DFT results

crystal; space group; theory; E_exfol [meV Å⁻²]; E_exf [meV atom⁻¹]; vacuum level shift ΔE_vac across the layer [eV]
Gd3UO4Br4; #38; r2SCAN+rVV10; 20.2; 52; 0.05